At the r2SCAN + SOC level, Bi3 In5 S12 [C2/m] shows an intrinsic charge-carrier density (ni, 900 K) of 3e+16 cm^-3. At the DFT-r2SCAN level, Ba3Ta5O15 [P4/mbm] shows a nearest-neighbour Ta–O distance of 1.96 Å and a nearest-neighbour Ba–O distance of 2.80 Å.